Sc6PtAs2Se3 [C2/m, No. 12]
functional: DFT (r2SCAN)
Fermi-level density of states g(EF) in the presence of SOC: 0.56 per eV per atom

Y2CuTiS5 [Cmc21]
functional: hybrid DFT (HSE06)
theoretical direct band gap: 1.78 eV

Sc3RuRh2 [P4/mmm, No. 123]
functional: DFT (r2SCAN)
average partial charge on scandium by Bader partitioning: 1.54 e
average partial charge on ruthenium by Bader partitioning: -1.58 e
average partial charge on rhodium by Bader partitioning: -1.52 e

BaSn2F6 [C2/c, No. 15]
functional: r2SCAN with spin–orbit coupling
VB spin splitting: 0.00 meV
valence-band spin-splitting coefficient α: 0.00 eV Å
spin-orbit-induced spin splitting in the conduction band: 0.00 meV
conduction-band spin-splitting coefficient α: 0.00 eV Å

Ra4LaMn3O12 [R-3m, No. 166]
functional: r2SCAN+U
absolute local spin moment on Mn including SOC: 2.47 Bohr magnetons
total spin magnetic moment with spin-orbit coupling: 8.01 μB per formula unit

LiNiAlF6 [P4_2nm, No. 102]
functional: r2SCAN+U
average volume of lithium atoms by Bader partitioning: 2.9 Å^3
average volume of nickel atoms by Bader partitioning: 8.7 Å^3
average volume of aluminum atoms by Bader partitioning: 3.0 Å^3
average volume of fluorine atoms by Bader partitioning: 12.7 Å^3

BaPtAs2 [P2/m, No. 10]
functional: r2SCAN+rVV10
400–700 nm absorption cross section per volume of a sphere in water in the small-particle limit: 13 μm²/μm³
700–1350 nm absorption cross section per volume of a sphere in water in the small-particle limit: 2.5 μm²/μm³

Hf4ZnIn2 [Cmmm, No. 65]
functional: DFT (r2SCAN)
⟨ε2^inter⟩ (800–2500 nm): 32